The (11-1) surface plane of Sr2CaMoO6 (strontium calcium molybdenum oxide) [P2_1/c] was studied in r2SCAN, where its surface energy equals 1.04 J/m2.

The (11-1) surface of Ag24Sb7SiS32 [Cm] was studied in r2SCAN, where its surface energy equals 0.30 J/m2.

Within r2SCAN, the (103) surface plane of Ti5GeSi2 [I4/mcm] is found to have a surface energy of 2.14 J/m2.

The (11-23) surface of Ti9O2N4 [P-3c1] was studied in r2SCAN, where its surface energy equals 2.06 J/m2.

The (10-17) surface plane of KZrS2 (potassium zirconium sulfide) [R-3m] was studied in r2SCAN+rVV10, where its surface energy equals 0.59 J/m2.

The (213) surface of NaCaYCdF8 [I-4m2] was studied in r2SCAN, where its surface energy equals 0.64 J/m2.

Within r2SCAN, the (30-1) surface of Mg2Ge2As3P [C2] is found to have a surface energy of 0.72 J/m2.

The (001) surface plane of ordered Ta0.5Nb2.5C2 [C2/m] was studied in r2SCAN+rVV10, where its surface energy equals 3.10 J/m2.

Within r2SCAN, the (211) surface plane of CsCl-type CoAl is found to have a surface energy of 2.72 J/m2.

The (01-1) surface of La10Bi8O27 [P1] was studied in r2SCAN, where its surface energy equals 0.39 J/m2.

The (20-1) surface plane of Ga7BSe20 [Cm] was studied in r2SCAN+rVV10, where its surface energy equals 0.16 J/m2.

Within r2SCAN+rVV10, the (111) surface of ScZr2In [P4/mmm] is found to have a surface energy of 1.69 J/m2.

Within r2SCAN, the (011) surface plane of ordered Ca4Hf0.125Ti0.875N4 [P1] is found to have a surface energy of 1.14 J/m2.

Within r2SCAN, the (11-20) surface plane of CaYAlO4 (calcium yttrium aluminum oxide) [R3m] is found to have a surface energy of 0.72 J/m2.

Within r2SCAN, the (001) surface plane of Ho4Pd3AgAs4 (holmium palladium silver arsenide) [Pm] is found to have a surface energy of 0.84 J/m2.

The (010) surface plane of Ag2CdGeTe3Se [Cm] was studied in r2SCAN+rVV10 (remark: perhaps lowered by a distortion), where its surface energy equals 0.49 J/m2.